[PBEsol on r2SCAN geometries] TiN(001)/a-HfO₂/TiN(001) stack, model's only Ti atom bonded to five N in the electrode in a stack (remark: atoms' shifts narrowly missed their lab check; one small model of the interface; the stack has a lower, rebuilt form): initial-state contribution to the Ti 2p binding energy shift, referenced to the average over atoms inside the electrode = -0.22 eV